In12Sn3Bi [P4/mmm] was studied in r²SCAN, where its absorption cross section per particle volume (C_abs/V) for a small sphere immersed in water, 400 to 700 nm equals 5.0 μm²/μm³ and its absorption cross section per particle volume (C_abs/V) for a small sphere immersed in water, 700 to 1350 nm equals 1.5 μm²/μm³.
chromium monosilicide (CrSi) [P4/nmm] was studied in r²SCAN, where its absorption cross section per particle volume (C_abs/V) for a small sphere immersed in water, 400 to 700 nm equals 11 μm²/μm³ and its absorption cross section per particle volume (C_abs/V) for a small sphere immersed in water, 700 to 1350 nm equals 4.1 μm²/μm³.
Within r²SCAN, Nb₂NiP [P2₁/m] is found to have an absorption cross section per particle volume (C_abs/V) for a small sphere immersed in water, 400 to 700 nm of 11 μm²/μm³ and an absorption cross section per particle volume (C_abs/V) for a small sphere immersed in water, 700 to 1350 nm of 4.0 μm²/μm³.
AuCa₄Ga [C2/c] was studied in r²SCAN, where its absorption cross section per particle volume (C_abs/V) for a small sphere immersed in water, 400 to 700 nm equals 49 μm²/μm³ and its absorption cross section per particle volume (C_abs/V) for a small sphere immersed in water, 700 to 1350 nm equals 6.3 μm²/μm³.